Within r²SCAN on HSE06 geometries, a substitutional beryllium impurity at the aluminum site in corundum (alumina) (charge 0, spin 1/2, about C1 symmetry, nucleus: Al with 6 O at 1.85 to 1.96 Å, 1.9 Å from the atom with the most spin) is found to have a ²⁷Al quadrupolar coupling constant of -2.14 MHz and a spin density integrated over the atom's Voronoi cell of -0.005 electrons.

Within PBEsol on HSE06 geometries, a complex of a nitrogen vacancy and a substitutional sulfur impurity at the nitrogen site in wurtzite aluminum nitride (charge +1, spin 1/2, about C1 symmetry, nucleus: Al with 3 N at 1.87 to 1.91 Å, 3.11 Å from the atom with the most spin) is found to have a ²⁷Al quadrupolar coupling constant of 8.35 MHz and a spin density integrated over the atom's Voronoi cell of 0.134 electrons.